[DFT-r2SCAN] AgBTeSe (space group I2₁2₁2₁) (remark: doubtful: the cell and its end members may not have kept one structure): excess enthalpy over a mechanical mixture of I-42d AgBSe₂ and I-42d AgBTe₂ = 7.320 meV per atom
[DFT (LDA)] BiSb (space group R3m): mean atomic volume = 32.0 Å3/atom